Calculated properties

Calculations on a free-standing (100) film of 2 cation layers cut from cubic (Fm-3m) ZrO2 (bare, held to its symmetry) with r2SCAN+rVV10 (remark: not checked against measurements; keeps its phase only while its symmetry is held) yield a surface excess stress parallel to the cell edge of length 5.08 Å (positive values indicate tension) of 4.94 N/m, a surface stress ⊥ 5.08 Å cell edge (+ tensile, − compressive) of 4.94 N/m and an absolute in-plane shear surface stress parallel to the 5.08 Å cell edge of 0.02 N/m.